| Compound | System | Theory | Remark | Result |
|---|---|---|---|---|
| the aqueous cleavage of the Al-O bond of AlCl2(H2O)-OAl(OH)2(H2O) (a cluster model of Al2O3) by H3PO4 | 3 further explicit waters, etchant at 1 mol/L, a path on which the metal first binds the new group | ωB97M-V/SMD//B3LYP-D4 | this method missed its lab check; includes the metal's uptake of water; the metal may hold too few waters; forms with a further bridge, which can be much lower, were left out | Gibbs free energy of association of the separated reactants into the reactant complex at 25 °C -44.5 kJ mol⁻¹; ΔG‡(TS1) vs. separated reactants (Al–O formation, 25 °C) -21.3 kJ mol⁻¹; Gibbs free energy change from the separated reactants to the bond-intact intermediate bearing a new non-water ligand on the metal center at 25 °C -54.9 kJ mol⁻¹; free energy of the second transition state (Al–O bond breaking) relative to the isolated reactants at 25 °C -22.1 kJ mol⁻¹; G_rel of the product complex (25 °C, reference: infinitely separated reactants) -49.0 kJ mol⁻¹ |
| acetic acid attack in water that cleaves the Ti–O bond of a Ti(OH)₃-OTi(OH)₃ cluster used to model TiO₂ | 3 additional explicit waters, etchant concentration 1 mol/L, via initial coordination of the entering group to the metal | LC-ωPBE-D3(BJ)/SMD//B3LYP-D4 | this method missed its lab check; includes the metal's uptake of water; the metal may hold too few waters; forms with a further bridge, which can be much lower, were left out | Gibbs free energy of association of the separated reactants into the reactant complex at 25 °C 0.9 kJ mol⁻¹; ΔG‡(TS1) vs. separated reactants (Ti–O formation, 25 °C) 7.9 kJ mol⁻¹; relative Gibbs energy of intermediate 1 (bond intact, new group other than H2O on the metal center, 25 °C, separated reactants = 0) -10.6 kJ mol⁻¹; ΔG of TS2 vs. separated reactants (H transfer, 25 °C) 5.5 kJ mol⁻¹; G(INT2) − G(separated reactants) at 25 °C (bond intact, new non-aqua ligand on the metal) 1.6 kJ mol⁻¹; G_rel of the product complex (25 °C, reference: infinitely separated reactants) 23.3 kJ mol⁻¹ |
| the aqueous cleavage of the Si-C bond of SiF3-CH2SiH3 (a cluster model of SiC or SiCO) by water (helped by NH3) | 3 further explicit waters, etchant at 1 mol/L, associative path | r²SCAN-D4/SMD//B3LYP-D4 | this method missed its lab check | Gibbs free energy of association of the separated reactants into the reactant complex at 25 °C 29.5 kJ mol⁻¹; G(TS1) − G(separated reactants) for Si–O bond formation with H transfer at 25 °C 30.5 kJ mol⁻¹; ΔGIM relative to the sum of the isolated reactants (adduct intermediate, T = 25 °C) -21.5 kJ mol⁻¹; ΔG of TS2 relative to the separated reactants (Si–O formation, Si–C cleavage and H transfer, 25 °C) 100.4 kJ mol⁻¹; G_rel of the product complex (25 °C, reference: infinitely separated reactants) -119.0 kJ mol⁻¹ |
| aqueous hydrolysis of the silicon model compound Si(OH)₃-SiH₂SiH₃ at the Si-Si bond | +3 explicit H2O, pure H2O, associative | LC-ωPBE-D3(BJ)/SMD//B3LYP-D4 | this method missed its lab check | Gibbs free energy of association of the separated reactants into the reactant complex at 25 °C 10.0 kJ mol⁻¹; Gibbs free energy of the first intermediate (adduct) relative to the separated reactants at 25 °C 51.9 kJ mol⁻¹; relative Gibbs free energy of transition state 2 at 25 °C (Si–Si bond cleavage and H transfer, separated reactants taken as zero) 104.5 kJ mol⁻¹; Gibbs free energy change at 25 °C from the separated reactants to the second intermediate, with the bond broken and a new group bonded to the central atom 70.9 kJ mol⁻¹; relative free energy of TS3 (2 H transfers, 25 °C, isolated reactants = 0) 77.8 kJ mol⁻¹; G_rel of the product complex (25 °C, reference: infinitely separated reactants) -79.2 kJ mol⁻¹ |
| the aqueous cleavage of the Ge-Si bond of GeH2(SiH3)-SiH3 (a cluster model of SiGe) by F⁻ | 2 further explicit waters, etchant at 1 mol/L, direct path with no adduct | DLPNO-CCSD(T)/CBS//B3LYP-D4 plus ωB97M-V/SMD solvation | this method missed its lab check | Gibbs free energy of association of the separated reactants into the reactant complex at 25 °C 36.3 kJ mol⁻¹; Gibbs energy of the first transition state relative to the separated reactants (Ge-F forms, Ge-O forms and Ge-Si breaks, 25 °C) 166.4 kJ/mol; Gibbs energy with respect to the infinitely separated reactants of the intermediate with the bond cleaved and a new group attached to the centre at 25 °C 163.5 kJ mol⁻¹; ΔG of TS2 vs. separated reactants (H transfer, 25 °C) 172.4 kJ mol⁻¹; G_rel of the product complex (25 °C, reference: infinitely separated reactants) 55.2 kJ mol⁻¹ |
| aqueous Y-O scission with H₂O₂ as the etching species (no O-O cleavage, YF₂(H₂O)-OY(OH)₂(H₂O) cluster for Y₂O₃) | 3 additional explicit waters, etchant concentration 1 mol/L, via initial coordination of the entering group to the metal | r²SCAN-D4/SMD//B3LYP-D4 | this method missed its lab check; includes the metal's uptake of water; the metal may hold too few waters; forms with a further bridge, which can be much lower, were left out | Gibbs free energy of association of the separated reactants into the reactant complex at 25 °C -89.3 kJ mol⁻¹; ΔG‡(TS1) vs. separated reactants (Y–O formation, 25 °C) -74.9 kJ mol⁻¹; relative Gibbs energy of intermediate 1 (bond intact, new group other than H2O on the metal center, 25 °C, separated reactants = 0) -87.1 kJ mol⁻¹; G(INT2) − G(separated reactants) at 25 °C (bond intact, new non-aqua ligand on the metal) -99.3 kJ mol⁻¹; G(INT3) − G(separated reactants) at 25 °C with the bond intact and a new non-water group bound to the metal -106.6 kJ mol⁻¹; relative Gibbs energy of TS4 (Y-O bond breaking, 25 °C, separated reactants set to zero) -70.3 kJ mol⁻¹ |
| the aqueous cleavage of the Si-O bond of Si(OSiH3)(OH)F-OSiH3 (a cluster model of SiO2) by H2F3⁻ | 3 further explicit waters, etchant at 1 mol/L, associative path | ωB97M-V/SMD//B3LYP-D4 | this method missed its lab check | Gibbs free energy of association of the separated reactants into the reactant complex at 25 °C 19.0 kJ mol⁻¹; ΔG‡(TS1) vs. separated reactants (Si–F formation, 25 °C) 29.5 kJ mol⁻¹; Gibbs free energy of the first intermediate (adduct) relative to the separated reactants at 25 °C 14.9 kJ mol⁻¹; Gibbs free energy of the second intermediate (adduct) relative to the separated reactants at 25 °C 30.9 kJ mol⁻¹; TS3 free energy vs. free reactants (Si-O bond rupture, 25 °C) 34.9 kJ mol⁻¹; G_rel of the product complex (25 °C, reference: infinitely separated reactants) -3.7 kJ mol⁻¹ |
| ClO⁻-driven aqueous oxidation of Si-H in the Si(OSiH₃)₂(SiH₃)-H model cluster of native silicon oxide | with 3 extra water molecules treated explicitly, 1 mol L⁻¹ etchant, oxidation via a multistep mechanism | r²SCAN-D4/SMD//B3LYP-D4 | this method missed its lab check | Gibbs free energy of association of the separated reactants into the reactant complex at 25 °C 33.8 kJ mol⁻¹; ΔGIM relative to the sum of the isolated reactants (adduct intermediate, T = 25 °C) 11.2 kJ mol⁻¹; Gibbs energy of the second transition state relative to the separated reactants, H–O forms, Si–H breaks and O–Cl breaks, 25 °C 31.3 kJ mol⁻¹; G_rel of the product complex (25 °C, reference: infinitely separated reactants) -407.3 kJ mol⁻¹ |
| Si–N bond-breaking reaction between OH⁻ and a cluster mimicking silicon nitride (SiF₃-N(SiH₃)₂) under aqueous conditions | extra explicit waters: 2, etchant: 1 M, mechanism: associative | ωB97M-V/SMD//B3LYP-D4 | this method missed its lab check | Gibbs free energy of association of the separated reactants into the reactant complex at 25 °C 34.4 kJ mol⁻¹; ΔGIM relative to the sum of the isolated reactants (adduct intermediate, T = 25 °C) -92.1 kJ mol⁻¹; Gibbs free energy of TS2 (Si–N bond cleavage with 2 H transfers) relative to the separated reactants at 25 °C -9.1 kJ mol⁻¹; G_rel of the product complex (25 °C, reference: infinitely separated reactants) -108.8 kJ mol⁻¹ |
| the aqueous oxidation of the Si-H bond of Si(OSiH3)2(SiH3)-H (a cluster model of silicon's native oxide) by H2O2 with NH3 | 3 further explicit waters, etchant at 1 mol/L, its parts already together, multistep oxidation | ωB97M-V/SMD//B3LYP-D4 | this method missed its lab check | Gibbs free energy of association of the separated reactants into the reactant complex at 25 °C 33.1 kJ mol⁻¹; G(TS1) − G(separated reactants) for Si–O bond formation with H transfer at 25 °C 39.1 kJ mol⁻¹; ΔGIM relative to the sum of the isolated reactants (adduct intermediate, T = 25 °C) 22.2 kJ mol⁻¹; G_rel of the product complex (25 °C, reference: infinitely separated reactants) -434.5 kJ mol⁻¹ |
| the aqueous cleavage of the Si-O bond of Si(OH)3-OTi(OH)3 (a cluster model of a silicate of Ti) by HF | 3 further explicit waters, etchant at 1 mol/L, associative path | ωB97M-V/C-PCM//B3LYP-D4 | this method missed its lab check; includes the metal's uptake of water; the metal may hold too few waters; forms with a further bridge, which can be much lower, were left out | Gibbs free energy of association of the separated reactants into the reactant complex at 25 °C -11.2 kJ mol⁻¹; ΔG‡(TS1) vs. separated reactants (Si–F formation, 25 °C) 23.1 kJ mol⁻¹; ΔGIM relative to the sum of the isolated reactants (adduct intermediate, T = 25 °C) 0.0 kJ mol⁻¹; free energy of the second transition state (Si–O bond breaking) relative to the isolated reactants at 25 °C 26.3 kJ mol⁻¹ |
| the aqueous oxidation of the Si-Ge bond of SiH2(OH)-GeH3 (a cluster model of SiGe) by H2O2 with F⁻ | 3 further explicit waters, etchant at 1 mol/L, its parts already together, multistep oxidation | PBE0-D3(BJ)/SMD//B3LYP-D4 | this method missed its lab check | Gibbs free energy of association of the separated reactants into the reactant complex at 25 °C 6.4 kJ mol⁻¹; G(TS1) − G(separated reactants) for Si–O bond formation with H transfer at 25 °C 49.2 kJ mol⁻¹; Gibbs free energy of the first intermediate (adduct) relative to the separated reactants at 25 °C 39.5 kJ mol⁻¹; ΔG(separated reactants → TS2) at 25 °C with 2 H transfers in TS2 46.5 kJ mol⁻¹; Gibbs free energy of the second intermediate (adduct) relative to the separated reactants at 25 °C 41.4 kJ mol⁻¹; relative Gibbs free energy G_rel of TS3 versus separated reactants, Ge-O formation, Si-Ge and O-O bond breaking and H transfer, 25 °C 52.1 kJ mol⁻¹ |
| water attack on the Si-H bond of the Si(GeH₃)₃-H cluster (model for SiGe), aided by H₃PO₄, in aqueous solution | direct reaction in 1 M etchant without forming an adduct, 3 extra explicit solvent waters | ωB97M-V/SMD//B3LYP-D4 | this method missed its lab check | Gibbs free energy of association of the separated reactants into the reactant complex at 25 °C 30.4 kJ mol⁻¹; activation free energy ΔG‡ for Si–H scission with Si–O bond formation and 4 H transfers at 25 °C (referenced to infinitely separated reactants) 147.6 kJ mol⁻¹; G_rel of the product complex (25 °C, reference: infinitely separated reactants) -6.2 kJ mol⁻¹ |
| hydrolytic cleavage of the germanium–oxygen bond of the GeO₂ model compound Ge(OH)₃-OGe(OH)₃ by H₃O⁺ in aqueous acid | extra explicit waters: 6, etchant: 1 M, mechanism: associative | r²SCAN-D4/SMD//B3LYP-D4 | this method missed its lab check; probably too high, as the hydronium must stay beside the bond | Gibbs free energy of association of the separated reactants into the reactant complex at 25 °C 7.0 kJ mol⁻¹; ΔG‡(TS1) vs. separated reactants (Ge–O formation, 25 °C) 34.3 kJ mol⁻¹; Gibbs free energy of the first intermediate (adduct) relative to the separated reactants at 25 °C 20.6 kJ mol⁻¹; ΔG of TS2 vs. separated reactants (H transfer, 25 °C) 26.7 kJ mol⁻¹; Gibbs free energy of the second intermediate (adduct) relative to the separated reactants at 25 °C 28.7 kJ mol⁻¹; free energy of the third activated complex (H transfer) relative to the sum of the individual reactant free energies at 25 °C 29.7 kJ mol⁻¹ |
| aqueous cleavage of the Si-O bond of Si(OSi(OH)3)F2-OSi(OH)3 (a cluster model of SiO2) by acid hydrolysis with H3O⁺ | extra explicit waters: 3, etchant: 1 M, mechanism: associative | PBE0-D3(BJ)/SMD//B3LYP-D4 | this method missed its lab check; probably too high, as the hydronium must stay beside the bond | Gibbs free energy of association of the separated reactants into the reactant complex at 25 °C 16.7 kJ mol⁻¹; ΔG‡(TS1) vs. separated reactants (Si–O formation, 25 °C) 55.0 kJ mol⁻¹; Gibbs free energy of the first intermediate (adduct) relative to the separated reactants at 25 °C 52.6 kJ mol⁻¹; ΔG of TS2 vs. separated reactants (H transfer, 25 °C) 78.1 kJ mol⁻¹; Gibbs free energy of the second intermediate (adduct) relative to the separated reactants at 25 °C 75.4 kJ mol⁻¹; free energy of the third activated complex (H transfer) relative to the sum of the individual reactant free energies at 25 °C 78.7 kJ mol⁻¹ |
| the aqueous cleavage of the Si-Ge bond of Si(GeH3)(OH)2-GeH3 (a cluster model of SiGe) by HF2⁻ | 1 further explicit water, etchant at 1 mol/L, associative path | ωB97M-V/C-PCM//B3LYP-D4 | this method missed its lab check; with so few waters the separated reactants lie too high, so the etchant seems too reactive | Gibbs free energy of association of the separated reactants into the reactant complex at 25 °C 4.3 kJ mol⁻¹; ΔG‡(TS1) vs. separated reactants (Si–F formation, 25 °C) 43.6 kJ mol⁻¹; Gibbs free energy of the first intermediate (adduct) relative to the separated reactants at 25 °C 20.2 kJ mol⁻¹; free energy of the second transition state (Si–Ge bond breaking) relative to the isolated reactants at 25 °C 32.3 kJ mol⁻¹; Gibbs free energy change at 25 °C from the separated reactants to the second intermediate, with the bond broken and a new group bonded to the central atom 8.1 kJ mol⁻¹; relative free energy of TS3 (2 H transfers, 25 °C, isolated reactants = 0) 9.0 kJ mol⁻¹ |
| aqueous acid hydrolysis with H₃O⁺ of the Ti–O bond of Ti(OSiH₃)₂(OH)–OSiH₃ (cluster model of Ti silicate) | 3 extra explicit H2O, [etchant] = 1 M, hydrolysis pathway | ωB97M-V/C-PCM//B3LYP-D4 | this method missed its lab check; includes the metal's uptake of water; the metal may hold too few waters; forms with a further bridge, which can be much lower, were left out | Gibbs free energy of association of the separated reactants into the reactant complex at 25 °C -7.7 kJ mol⁻¹; activation free energy ΔG‡ for breaking the Ti-O bond at 25 °C (referenced to infinitely separated reactants) 53.8 kJ mol⁻¹; G_rel of the product complex (25 °C, reference: infinitely separated reactants) 26.7 kJ mol⁻¹ |
| aqueous cleavage of the Si-C bond of SiF3-C≡CH (a cluster model of a low-k film, as made or after a plasma) by OH⁻ | extra explicit waters: 3, etchant: 1 M, mechanism: associative | DLPNO-CCSD(T)/CBS//B3LYP-D4 plus ωB97M-V/SMD solvation | this method missed its lab check | Gibbs free energy of association of the separated reactants into the reactant complex at 25 °C 29.5 kJ mol⁻¹; Gibbs free energy of the first intermediate (adduct) relative to the separated reactants at 25 °C -82.4 kJ mol⁻¹; Gibbs energy of the second transition state relative to the separated reactants (Si-C breaks, 25 °C) 3.7 kJ/mol; Gibbs free energy change at 25 °C from the separated reactants to the second intermediate, with the bond broken and a new group bonded to the central atom -10.6 kJ mol⁻¹; G_rel of the product complex (25 °C, reference: infinitely separated reactants) -141.1 kJ mol⁻¹ |
| the aqueous cleavage of the Ti-O bond of Ti(OH)2F-OTi(OH)3 (a cluster model of TiO2) by water | 3 further explicit waters, in pure water, hydrolysis | ωB97M-V/SMD//B3LYP-D4 | this method missed its lab check; includes the metal's uptake of water; the metal may hold too few waters; forms with a further bridge, which can be much lower, were left out | Gibbs free energy of association of the separated reactants into the reactant complex at 25 °C -17.9 kJ mol⁻¹; activation free energy ΔG‡ for breaking the Ti-O bond at 25 °C (referenced to infinitely separated reactants) 24.1 kJ mol⁻¹; G_rel of the product complex (25 °C, reference: infinitely separated reactants) 13.3 kJ mol⁻¹ |
| HF₂⁻-induced Si–Si cleavage of SiF₃-SiH(SiH₃)₂ in water (cluster model for Si) | extra explicit waters: 3, etchant: 1 M, mechanism: associative | r²SCAN-D4/SMD//B3LYP-D4 | this method missed its lab check | Gibbs free energy of association of the separated reactants into the reactant complex at 25 °C 20.0 kJ mol⁻¹; Gibbs free energy of the first intermediate (adduct) relative to the separated reactants at 25 °C -26.6 kJ mol⁻¹; ΔG(TS2, Si–F formation + H transfer) vs. separated reactants at 25 °C -2.2 kJ mol⁻¹; Gibbs free energy of the second intermediate (adduct) relative to the separated reactants at 25 °C -20.5 kJ mol⁻¹; Gibbs energy of the third transition state relative to the separated reactants (Si-Si breaks and 2 H transfers, 25 °C) 13.0 kJ/mol; G_rel of the product complex (25 °C, reference: infinitely separated reactants) -139.2 kJ mol⁻¹ |
| the aqueous cleavage of the Hf-N bond of HfF3-NH2 (a cluster model of the oxidised surface of a nitride of Hf) by HF2⁻ | 3 further explicit waters, etchant at 1 mol/L, a path on which the metal first binds the new group | r²SCAN-D4/SMD//B3LYP-D4 | this method missed its lab check; includes the metal's uptake of water; the metal may hold too few waters | Gibbs free energy of association of the separated reactants into the reactant complex at 25 °C -155.3 kJ mol⁻¹; G(TS1) − G(separated reactants) for Hf–F bond formation with H transfer at 25 °C -130.6 kJ mol⁻¹; relative Gibbs energy of intermediate 1 (bond intact, new group other than H2O on the metal center, 25 °C, separated reactants = 0) -190.0 kJ mol⁻¹; free energy of the second transition state (formation of the Hf–F bond) relative to the isolated reactants at 25 °C -163.6 kJ mol⁻¹; G(INT2) − G(separated reactants) at 25 °C (bond intact, new non-aqua ligand on the metal) -222.8 kJ mol⁻¹; TS3 free energy vs. free reactants (Hf-N bond rupture, 25 °C) -178.2 kJ mol⁻¹ |
| the aqueous cleavage of the Si-Ge bond of Si(GeH3)(OH)2-GeH3 (a cluster model of SiGe) by water | 4 further explicit waters, in pure water, associative path | LC-ωPBE-D3(BJ)/SMD//B3LYP-D4 | this method missed its lab check | Gibbs free energy of association of the separated reactants into the reactant complex at 25 °C 16.7 kJ mol⁻¹; ΔG‡(TS1) vs. separated reactants (Si–O formation, 25 °C) 65.6 kJ mol⁻¹; Gibbs free energy of the first intermediate (adduct) relative to the separated reactants at 25 °C 64.7 kJ mol⁻¹; G_rel of transition state 2 (H transfer and Si–Ge bond rupture, 25 °C, zero at the isolated reactants) 85.5 kJ mol⁻¹; Gibbs free energy change at 25 °C from the separated reactants to the second intermediate, with the bond broken and a new group bonded to the central atom 67.5 kJ mol⁻¹; G_rel of the product complex (25 °C, reference: infinitely separated reactants) -69.4 kJ mol⁻¹ |
| aqueous-phase Ge–O bond scission in the cluster model Ge(GeH₃)₂(OH)–OGeH₃ of native GeOx, etchant HF | extra explicit waters: 3, etchant: 1 M, mechanism: associative | PBE0-D3(BJ)/SMD//B3LYP-D4 | this method missed its lab check | Gibbs free energy of association of the separated reactants into the reactant complex at 25 °C 7.0 kJ mol⁻¹; G(TS1) − G(separated reactants) for Ge–F bond formation with H transfer at 25 °C 53.1 kJ mol⁻¹; ΔGIM relative to the sum of the isolated reactants (adduct intermediate, T = 25 °C) 23.2 kJ mol⁻¹; free energy of the second transition state (Ge–O bond breaking) relative to the isolated reactants at 25 °C 24.1 kJ mol⁻¹; G_rel of the product complex (25 °C, reference: infinitely separated reactants) 7.1 kJ mol⁻¹ |
| the aqueous oxidation of the Si-H bond of Si(GeH3)3-H (a cluster model of SiGe) by peracetic acid with HF | 3 further explicit waters, etchant at 1 mol/L, its parts already together, one-step oxidation | ωB97M-V/C-PCM//B3LYP-D4 | this method missed its lab check | Gibbs free energy of association of the separated reactants into the reactant complex at 25 °C 35.7 kJ mol⁻¹; G(TS) − G(separated reactants) at 25 °C for the step that forms Si–O and H–O, breaks Si–H and O–O and transfers 4 H 147.0 kJ mol⁻¹; G_rel of the product complex (25 °C, reference: infinitely separated reactants) -377.9 kJ mol⁻¹ |